First-principles data

* ordered Mg₀.₅Zn₀.₅Se [R-3m], Br atom occupying a Se lattice site, substitution level 1/26: DFT-PBEsol (remark: doubtful) substitution energy -0.70 eV
* Zr₃Ge₃N₈ [R3], Sc atom occupying a Zr lattice site, substitution level 1/6: DFT-PBE (remark: doubtful: it includes the strain energy of another functional's geometry) substitution energy 1.03 eV
* BaH₂ (barium dihydride) [Fm-3m], Sr atom occupying a Ba lattice site, substitution level 1/16: optB88-vdW (remark: doubtful: it includes the strain energy of another functional's geometry) substitution energy -0.03 eV
* SnCSi [P3m1], Sb atom occupying a Sn lattice site (4-fold site), substitution level 1/8: DFT-PBE substitution energy 1.31 eV
* ordered Sn₀.₁Si₀.₄Ge₀.₅ [Cm], Al atom occupying a Si lattice site (site 4 of 4), substitution level 1/12: PET-OMAD-S (machine-learned potential) substitution energy 0.13 eV
* Pt₃SnS₂Se₆ [P3m1], P atom occupying a Se lattice site (site 6 of 6), substitution level 1/24: DFT (r2SCAN) (remark: doubtful: it includes the strain energy of another functional's geometry) substitution energy 0.62 eV
* hexagonal gallium mononitride, Sn atom occupying a Ga lattice site, substitution level 1/18: WC (remark: doubtful: it includes the strain energy of another functional's geometry) substitution energy 2.45 eV
* Co2Ni2Si7Ge [Fmm2], Cu substituting for Si (site 1 of 5), 1 in 14: DFT-PBE substitution energy 1.04 eV